Calculated properties

Formula & Space group & System & Functional & Remark & Result \\
\hline
thortveitite-type Mg2As2O7 & #12 & - & HSE06 hybrid DFT & or more & min[E_CB2(k) − E_CB1(k)] for k near the CBM (HSE06) 3 eV \\
Cu2CdSiO4 & #82 & - & HSE06 hybrid DFT & or more & min[E_CB2(k) − E_CB1(k)] for k near the CBM (HSE06) 3 eV \\
CaThN2 & R-3m & - & HSE06 hybrid DFT & or more & min[E_CB2(k) − E_CB1(k)] for k near the CBM (HSE06) 3 eV \\
In2Si2O7 & #12 & carriers: electrons & HSE06 hybrid DFT & or more & min[E_CB2(k) − E_CB1(k)] for k near the CBM (HSE06) 3 eV \\
MgO & Pm-3m & - & HSE06 hybrid DFT & or more & min[E_CB2(k) − E_CB1(k)] for k near the CBM (HSE06) 3 eV; HSE06 minimum same-k energy spacing from the lowest conduction band to the next near the conduction band minimum (up to 5 eV) 5.00 eV \\
rutile GeO2 & P42/mnm & - & HSE06 hybrid DFT & or more & min[E_CB2(k) − E_CB1(k)] for k near the CBM (HSE06) 3 eV \\
AlN & #216 & carriers: electrons & HSE06 hybrid DFT & or more & min[E_CB2(k) − E_CB1(k)] for k near the CBM (HSE06) 3 eV; HSE06 minimum same-k energy spacing from the lowest conduction band to the next near the conduction band minimum (up to 5 eV) 5.00 eV \\
In3AlO6 & #148 & - & HSE06 hybrid DFT & or more & min[E_CB2(k) − E_CB1(k)] for k near the CBM (HSE06) 3 eV \\